DFT results

We ran r²SCAN on stannite Ag2ZnSiSe4 in I-42m, #121 and found that its calculated density is 5.375 g/cm3, its avg. NN distance rNN is 2.407 angstrom, its a is 5.560 angstrom, its length of lattice vector c is 12.49 angstrom and its ⟨d⟩ from the Zn site to its 4 NNs is 2.491 angstrom. When MoCr4Al in F-43m, #216 (+0.75% strain applied along the [110] axis) is calculated with r²SCAN, the calculated density is 7.213 g/cm3, the avg. NN distance rNN is 2.508 angstrom, the min. Al–1NN distance is 2.779 angstrom, the maximum distance from Al to its first-shell neighbors is 2.922 angstrom and the mean strain normal to the load axis is -0.223 %. We ran PBEsol on Fe5Co2Pd in I-4m2, #119 (remark: doubtful: the cells may differ in a second way, such as a distortion that only some of them made, so their differences needn't come from the stated change) and found that its calculated density is 9.030 g/cm3 and its ⟨d⟩ from the Pd site to its 12 NNs is 2.620 angstrom. When Ta7Au6 in R-3m, #166 is calculated with r²SCAN, the calculated density is 17.57 g/cm3, the avg. NN distance rNN is 2.726 angstrom, the a is 5.319 angstrom, the length of lattice vector c is 28.34 angstrom and the ⟨d⟩ from the Au site to its 12 NNs is 2.880 angstrom. When K2TaBr6 in Fm-3m, #225 (ε_biax = +1.5% in the (001) plane) is calculated with r²SCAN, the calculated density is 4.216 g/cm3, the avg. NN distance rNN is 2.814 angstrom, the min. Ta–1NN distance is 2.552 angstrom, the maximum distance from Ta to its first-shell neighbors is 2.567 angstrom and the lattice strain perpendicular to the (001) planes is -1.710 %. We ran r²SCAN on Al13P2 in R-3m, #166 and found that its calculated density is 1.877 g/cm3, its avg. NN distance rNN is 2.429 angstrom, its a is 8.246 angstrom, its length of lattice vector c is 18.60 angstrom and its average first-shell bond length around the Al site is 2.634 angstrom. We ran r²SCAN on Al3In3P2N3Sb in Pmm2 and found that its calculated density is 4.916 g/cm3, its avg. NN distance rNN is 2.149 angstrom, its a is 3.923 angstrom, its lattice parameter b is 10.38 angstrom, its length of lattice vector c is 5.400 angstrom and its ⟨d⟩ from the N site to its 4 NNs is 2.104 angstrom. We ran r²SCAN on Ba4TeSI2 in Imma, #74 and found that its calculated density is 4.951 g/cm3, its avg. NN distance rNN is 3.311 angstrom, its a is 9.544 angstrom, its lattice parameter b is 13.73 angstrom and its length of lattice vector c is 9.859 angstrom. We ran r²SCAN on CaHfN2 in Imma, #74 (P-1 configuration) and found that its calculated density is 7.995 g/cm3, its avg. NN distance rNN is 2.272 angstrom, its a is 6.555 angstrom, its lattice parameter b is 9.390 angstrom and its length of lattice vector c is 6.656 angstrom. We ran r²SCAN on Mg2CuO2Cl2 in I4/mmm, #139 and found that its calculated density is 3.296 g/cm3, its avg. NN distance rNN is 2.212 angstrom, its a is 3.692 angstrom, its length of lattice vector c is 15.90 angstrom and its ⟨d⟩ from the Mg site to its 4 NNs is 2.295 angstrom. We ran PBEsol on Mo2Fe3Co in P6_3/mmc, #194 and found that its calculated density is 9.877 g/cm3, its avg. NN distance rNN is 2.418 angstrom, its a is 4.604 angstrom, its length of lattice vector c is 7.665 angstrom and its ⟨d⟩ from the Mo site to its 16 NNs is 2.745 angstrom. When Mn2Li5Ga in Pbam is calculated with PBEsol, the calculated density is 2.906 g/cm3, the avg. NN distance rNN is 2.620 angstrom, the a is 5.468 angstrom, the lattice parameter b is 10.45 angstrom, the length of lattice vector c is 4.287 angstrom and the ⟨d⟩ from the Li site to its 12 NNs is 2.837 angstrom. We ran PBEsol on Mg3GaN3 in P6_3/mmc, #194 and found that its calculated density is 3.174 g/cm3, its avg. NN distance rNN is 1.925 angstrom, its a is 3.560 angstrom, its length of lattice vector c is 17.61 angstrom and its ⟨d⟩ from the Ga site to its 2 NNs is 1.760 angstrom. When TiPtIn in P6_3/mmc, #194 is calculated with r²SCAN, the calculated density is 11.39 g/cm3, the avg. NN distance rNN is 2.719 angstrom, the a is 4.623 angstrom, the length of lattice vector c is 5.634 angstrom and the ⟨d⟩ from the In site to its 11 NNs is 2.886 angstrom. When Ba2CuInO3S in P4/nmm, #129 is calculated with HSE06, the calculated density is 6.225 g/cm3, the avg. NN distance rNN is 2.325 angstrom, the a is 4.173 angstrom, the length of lattice vector c is 16.34 angstrom and the average first-shell bond length around the Ba site is 2.677 angstrom. When Sc6Bi4SeS in C2, #5 is calculated with r²SCAN, the calculated density is 6.880 g/cm3, the avg. NN distance rNN is 2.806 angstrom, the a is 7.164 angstrom, the lattice parameter b is 12.30 angstrom, the length of lattice vector c is 7.062 angstrom and the β (conventional cell) is 109.3 degrees. When MnNi4Au in P-1, #2 is calculated with PBEsol (remark: not the ground state), the calculated density is 11.44 g/cm3, the avg. NN distance rNN is 2.484 angstrom, the a is 3.533 angstrom, the lattice parameter b is 4.412 angstrom, the length of lattice vector c is 5.219 angstrom and the ⟨d⟩ from the Ni site to its 12 NNs is 2.554 angstrom. We ran r²SCAN on PdAgZnTl in F-43m, #216 and found that its calculated density is 11.52 g/cm3, its avg. NN distance rNN is 2.830 angstrom, its a is 6.535 angstrom and its ⟨d⟩ from the Tl site to its 8 NNs is 2.830 angstrom. When C2H4N2Se2 in P21/c is calculated with r2SCAN+D3(BJ), the calculated density is 2.649 g/cm3, the avg. NN distance rNN is 1.207 angstrom, the a is 4.102 angstrom, the lattice parameter b is 8.283 angstrom, the length of lattice vector c is 8.221 angstrom and the β (conventional cell) is 106.1 degrees. We ran r²SCAN on Cd3ZnS4 in C2/m, #12 and found that its calculated density is 5.704 g/cm3, its avg. NN distance rNN is 2.612 angstrom, its a is 12.59 angstrom, its lattice parameter b is 3.796 angstrom, its length of lattice vector c is 6.572 angstrom and its β (conventional cell) is 100.2 degrees. We ran r²SCAN on Ta3Zr3VBi2 in P-62m, #189 and found that its calculated density is 11.39 g/cm3, its avg. NN distance rNN is 2.811 angstrom, its a is 7.759 angstrom, its length of lattice vector c is 3.596 angstrom and its ⟨d⟩ from the Ta site to its 2 NNs is 2.587 angstrom. We ran r²SCAN on Mo3As in Pm-3n, #223 and found that its calculated density is 9.989 g/cm3, its avg. NN distance rNN is 2.543 angstrom, its a is 4.941 angstrom and its ⟨d⟩ from the Mo site to its 14 NNs is 2.871 angstrom. When CdSc4Sb4Se in R3m, #160 is calculated with r²SCAN, the calculated density is 4.130 g/cm3, the avg. NN distance rNN is 2.772 angstrom, the a is 4.592 angstrom, the length of lattice vector c is 56.68 angstrom and the ⟨d⟩ from the Sc site to its 4 NNs is 2.827 angstrom. When KFeTa2O6 in Fm-3m, #225 is calculated with r²SCAN (remark: not the ground state), the calculated density is 7.331 g/cm3, the avg. NN distance rNN is 2.150 angstrom, the a is 7.942 angstrom and the ⟨d⟩ from the Fe site to its 12 NNs is 2.808 angstrom. When Cr6FeCo5 in Immm, #71 is calculated with PBEsol, the calculated density is 8.323 g/cm3, the avg. NN distance rNN is 2.422 angstrom, the a is 3.965 angstrom, the lattice parameter b is 5.602 angstrom, the length of lattice vector c is 11.90 angstrom and the ⟨d⟩ from the Cr site to its 8 NNs is 2.428 angstrom. When CdHgSe2 in R-3m, #166 is calculated with r²SCAN, the calculated density is 8.361 g/cm3 and the avg. NN distance rNN is 2.849 angstrom. We ran r²SCAN on MnFe2PdPt2 in P4mm (remark: not the ground state) and found that its calculated density is 12.91 g/cm3, its avg. NN distance rNN is 2.678 angstrom, its a is 2.786 angstrom, its length of lattice vector c is 10.99 angstrom and its ⟨d⟩ from the Pt site to its 12 NNs is 2.719 angstrom. When wurtzite HgS in P6_3mc, #186 is calculated with r²SCAN, the calculated density is 7.375 g/cm3, the avg. NN distance rNN is 2.569 angstrom, the a is 4.201 angstrom, the length of lattice vector c is 6.854 angstrom and the min. NN distance for Hg is 2.569 angstrom. In the lab, HgS (α (cinnabar), P3121) shows a density of 8.187 g/cm³. We ran r2SCAN+rVV10 on NiTeMoO6 in P21212 (remark: not the ground state) and found that its calculated density is 5.473 g/cm3, its avg. NN distance rNN is 1.844 angstrom, its a is 4.965 angstrom, its lattice parameter b is 5.277 angstrom, its length of lattice vector c is 8.760 angstrom and its ⟨d⟩ from the Ni site to its 6 NNs is 2.083 angstrom. When PuAsTe in P4/nmm, #129 is calculated with PBEsol, the calculated density is 10.34 g/cm3, the avg. NN distance rNN is 2.971 angstrom, the a is 4.070 angstrom, the length of lattice vector c is 8.656 angstrom and the ⟨d⟩ from the Pu site to its 9 NNs is 3.047 angstrom. Experimentally, PuAsTe (P4/nmm) has a = 4.266, c = 9.067 Å (ZrSiS type). When V5MnOs4 in P4/mmm, #123 is calculated with r²SCAN, the calculated density is 13.50 g/cm3, the avg. NN distance rNN is 2.563 angstrom, the a is 2.968 angstrom, the length of lattice vector c is 14.95 angstrom and the ⟨d⟩ from the Os site to its 8 NNs is 2.597 angstrom. When BiAs3Te6 in P2_1/m, #11 is calculated with r²SCAN, the calculated density is 5.889 g/cm3, the avg. NN distance rNN is 2.756 angstrom, the a is 10.83 angstrom, the lattice parameter b is 4.137 angstrom, the length of lattice vector c is 15.20 angstrom and the β (conventional cell) is 96.70 degrees.